Simulation summary

rhombohedral V₃GaZn₂O₈ (R3̄, No. 148) by r2SCAN+U => per-atom electron population of the occupied Zn(3d) states 9.9, VBM-referenced center of mass of the occupied Zn 3d partial DOS -5.84 eV, per-atom electron population of the occupied Ga(4s) states 0.5, VBM-referenced center of mass of the occupied Ga 4s partial DOS -7.14 eV, per-atom electron population of the occupied Ga(4p) states 0.7, VBM-referenced center of mass of the occupied Ga 4p partial DOS -5.62 eV
YS2 (Pnma) by r²SCAN => per-atom electron population of the occupied Y(4d) states 1.8, per-atom electron population of the occupied S(3p) states 4.6, VBM-referenced center of mass of the occupied S 3p partial DOS -3.32 eV
tetragonal ordered SrAu₂Sn₁.₅Ge₀.₅ (P4̄m2, No. 115) by r²SCAN => per-atom electron population of the occupied Ge(4s) states 1.8, normalized first moment of the occupied Ge 4s projected density of states about E_F -8.08 eV, per-atom electron population of the occupied Ge(4p) states 3.0, normalized first moment of the occupied Ge 4p projected density of states about E_F -3.10 eV
Y4Rh3Cu (P4/mmm) by r²SCAN => per-atom electron population of the occupied Y(4d) states 2.1, normalized first moment of the occupied Y 4d projected density of states about E_F -2.43 eV, per-atom electron population of the occupied Rh(4d) states 8.4, normalized first moment of the occupied Rh 4d projected density of states about E_F -2.46 eV, per-atom electron population of the occupied Cu(3d) states 9.7, normalized first moment of the occupied Cu 3d projected density of states about E_F -3.30 eV
C12H12F4O8Zn (P-1) by r2SCAN+rVV10 => per-atom electron population of the occupied O(2p) states 4.7, VBM-referenced center of mass of the occupied O 2p partial DOS -3.67 eV, per-atom electron population of the occupied F(2p) states 5.2, VBM-referenced center of mass of the occupied F 2p partial DOS -5.90 eV
monoclinic MgCrO₅P (C2/c, No. 15) by r2SCAN+U => per-atom electron population of the occupied Cr(3d) states 4.0, VBM-referenced center of mass of the occupied Cr 3d partial DOS -2.67 eV, per-atom electron population of the occupied P(3p) states 1.1, VBM-referenced center of mass of the occupied P 3p partial DOS -7.31 eV, per-atom electron population of the occupied O(2p) states 5.1, VBM-referenced center of mass of the occupied O 2p partial DOS -4.65 eV
Hf6ZnIn2 (P-62m) by r²SCAN => per-atom electron population of the occupied In(5p) states 2.5, normalized first moment of the occupied In 5p projected density of states about E_F -2.45 eV
hexagonal SnAlTi₄N₂ (P6̄m2, No. 187) by r²SCAN => per-atom electron population of the occupied Sn(5p) states 2.8, normalized first moment of the occupied Sn 5p projected density of states about E_F -4.27 eV, per-atom electron population of the occupied N(2p) states 4.1, normalized first moment of the occupied N 2p projected density of states about E_F -5.62 eV
KPuTiO6 (P-31c) by r2SCAN+U => per-atom electron population of the occupied Ti(3d) states 1.9, VBM-referenced center of mass of the occupied Ti 3d partial DOS -2.82 eV, per-atom electron population of the occupied O(2p) states 4.6, VBM-referenced center of mass of the occupied O 2p partial DOS -2.18 eV
orthorhombic Zn₄LaBa (Imm2, No. 44) by r²SCAN => per-atom electron population of the occupied Zn(3d) states 10, normalized first moment of the occupied Zn 3d projected density of states about E_F -7.23 eV
orthorhombic BeBa₂Sb₂ (Ibam, No. 72) by r2SCAN+rVV10 => per-atom electron population of the occupied Ba(5p) states 6.0, VBM-referenced center of mass of the occupied Ba 5p partial DOS -13.65 eV, per-atom electron population of the occupied Sb(5s) states 1.6, VBM-referenced center of mass of the occupied Sb 5s partial DOS -8.60 eV, per-atom electron population of the occupied Sb(5p) states 4.4, VBM-referenced center of mass of the occupied Sb 5p partial DOS -1.72 eV
monoclinic CoCu₃Cl₂F₆ (C2/m, No. 12) by r2SCAN+U => per-atom electron population of the occupied F(2p) states 5.7, VBM-referenced center of mass of the occupied F 2p partial DOS -3.66 eV
monoclinic Ni₈Si₂B (C2/m, No. 12) by r²SCAN => per-atom electron population of the occupied Ni(3d) states 8.9, normalized first moment of the occupied Ni 3d projected density of states about E_F -2.08 eV, per-atom electron population of the occupied Si(3p) states 3.1, normalized first moment of the occupied Si 3p projected density of states about E_F -4.91 eV, per-atom electron population of the occupied B(2p) states 2.8, normalized first moment of the occupied B 2p projected density of states about E_F -4.44 eV
In2SbAs (P-4m2) by r2SCAN+rVV10 => per-atom electron population of the occupied In(5s) states 1.1, normalized first moment of the occupied In 5s projected density of states about E_F -5.93 eV, per-atom electron population of the occupied In(5p) states 1.8, per-atom electron population of the occupied Sb(5s) states 1.5, normalized first moment of the occupied Sb 5s projected density of states about E_F -9.26 eV, per-atom electron population of the occupied Sb(5p) states 3.6
Ba2MgMoO6 (Fm-3m) by r²SCAN => per-atom electron population of the occupied Ba(5p) states 5.9, VBM-referenced center of mass of the occupied Ba 5p partial DOS -10.23 eV, per-atom electron population of the occupied Mo(4d) states 3.4, VBM-referenced center of mass of the occupied Mo 4d partial DOS -3.92 eV, per-atom electron population of the occupied O(2p) states 5.1, VBM-referenced center of mass of the occupied O 2p partial DOS -1.90 eV
tetragonal Pt₄La₂Ge₃As (P4̄m2, No. 115) by r²SCAN => per-atom electron population of the occupied Ge(4s) states 1.4, normalized first moment of the occupied Ge 4s projected density of states about E_F -9.17 eV, per-atom electron population of the occupied Ge(4p) states 2.8, normalized first moment of the occupied Ge 4p projected density of states about E_F -3.77 eV, per-atom electron population of the occupied As(4s) states 1.6, normalized first moment of the occupied As 4s projected density of states about E_F -11.85 eV